Computed values

With ωB97X-D3(BJ), we obtain for the TaCl5 + H2O2 → Ta(OOH)Cl4 + HCl TS (protolysis, gas phase) (via the spin-singlet route) a bond-breaking Ta···Cl distance of 2.69 Å, a Ta–Cl Mayer BO (bond being broken) of 0.48, a bond-breaking H···O distance of 1.40 Å, a H–O Mayer BO (bond being broken) of 0.23, an interatomic distance R(Ta-O) of the incipient bond of 2.04 Å and a Ta–O Mayer bond order (forming bond) of 0.84.
Calculations on gaseous TaClBr3⁻ (triplet, anion of: tribromochlorotantalum) with ωB97X-D3(BJ) yield an internuclear separation R(Ta–Cl) of 2.362 Å, a central atom–ligand distance d(Ta–Br) of 2.511 Å, a Br-Ta-Br bond angle of 109 deg and an angle subtended at Ta by Br and Cl of 110 deg.
With ωB97X-D3(BJ), we obtain for the gas-phase ligand-exchange reaction TaCl5 + SiH3N(CH3)2 → Ta(N(CH3)2)Cl4 + SiH3Cl a length of the reacting Ta–Cl bond in the first reactant of 2.27 Å, a Mayer bond order of the first reactant's reacting tantalum–chlorine bond of 1.22, a Hirshfeld atomic charge on tantalum in reactant 1 of 0.61 e, a separation between the Si and N atoms of the second reactant's reacting bond of 1.72 Å, a Mayer bond order of the second reactant's reacting silicon–nitrogen bond of 1.11 and a q(Si) (Hirshfeld, second reactant) of 0.34 e.
With ωB97X-D3(BJ), we obtain for the reactant complex of the gas-phase protolysis TaCl5 + (CH3)3CNH2 → Ta((CH3)3CNH)Cl4 + HCl (singlet) a Ta–Cl distance (bond broken in the reaction) of 2.33 Å, a Mayer bond index of the Ta-Cl bond that the reaction cleaves of 1.11, a H–N distance (bond broken in the reaction) of 1.02 Å, a Mayer bond index of the H-N bond that the reaction cleaves of 0.95, a Ta-N internuclear distance for the bond formed in going from reactants to products of 2.34 Å and a Mayer bond order (MBO) of the Ta–N bond created during the reaction of 0.43.
Calculations on the product complex of the gas-phase ligand exchange TaCl5 + Al(CH3)3 → Ta(CH3)Cl4 + Al(CH3)2Cl (singlet) with ωB97X-D3(BJ) yield a Ta–Cl distance (bond broken in the reaction) of 2.59 Å, a Mayer bond index of the Ta-Cl bond that the reaction cleaves of 0.52, an Al–C distance (bond broken in the reaction) of 5.08 Å, a Mayer bond index of the Al-C bond that the reaction cleaves of 0.00, a Ta-C internuclear distance for the bond formed in going from reactants to products of 2.13 Å and a Mayer bond order (MBO) of the Ta–C bond created during the reaction of 1.14.
With ωB97X-D3(BJ), we obtain for the bimolecular gas-phase insertion step SiH2 + Ta(CH3)3Cl2 → Ta(SiH2Cl)(CH3)3Cl (remark: the bond is only partly broken in the product) an interatomic distance of the former Ta–Cl bond in the product of 2.76 Å, a Ta-Cl Mayer BO (cleaved bond, product) of 0.35, an interatomic distance R(Ta-Si) of the newly created bond in the product of 2.53 Å, a product Mayer bond order for the newly created Ta–Si bond of 0.94, an interatomic distance R(Si-Cl) of the newly created bond in the product of 2.14 Å and a product Mayer bond order for the newly created Si–Cl bond of 0.88.
Calculations on gaseous TaCl4⁺ (singlet, cation of: tantalum tetrachloride) with ωB97X-D3(BJ) yield a central atom–ligand distance d(Ta–Cl) of 2.203 Å, a smallest ∠(Cl–Ta–Cl) of 109 deg and a ∠(Cl–Ta–Cl)_max of 110 deg.
Calculations on gaseous TaCl(NMe2)⁻ (triplet, anion of: chloro(dimethylamido)tantalum) with ωB97X-D3(BJ) (remark: a ground state's spin is unsure) yield an internuclear separation R(Ta–Cl) of 2.382 Å, an internuclear separation R(Ta–N) of 2.022 Å and an angle subtended at Ta by Cl and N of 159 deg.
Calculations on the gas-phase protolysis TaCl5 + (CH3)2NNH2 → Ta(CH3N(CH3)NH)Cl4 + HCl with ωB97X-D3(BJ) yield a length of the reacting Ta–Cl bond in the first reactant of 2.27 Å, a Mayer bond order of the first reactant's reacting tantalum–chlorine bond of 1.22, a Hirshfeld atomic charge on tantalum in reactant 1 of 0.61 e, a separation between the H and N atoms of the second reactant's reacting bond of 1.01 Å and a Mayer bond order of the second reactant's reacting hydrogen–nitrogen bond of 0.99.
With ωB97X-D3(BJ), we obtain for gaseous TaCl(OH)⁺ (triplet, cation of: chloro(hydroxo)tantalum) an internuclear separation R(Ta–Cl) of 2.217 Å, an internuclear separation R(Ta–O) of 1.809 Å and an angle subtended at Ta by Cl and O of 126 deg.
With ωB97X-D3(BJ), we obtain for the gas-phase protolysis TaCl5 + (CH3)3CNH2 → Ta((CH3)3CNH)Cl4 + HCl a length of the reacting Ta–Cl bond in the first reactant of 2.27 Å, a Mayer bond order of the first reactant's reacting tantalum–chlorine bond of 1.22, a Hirshfeld atomic charge on tantalum in reactant 1 of 0.61 e, a separation between the H and N atoms of the second reactant's reacting bond of 1.02 Å and a Mayer bond order of the second reactant's reacting hydrogen–nitrogen bond of 0.99.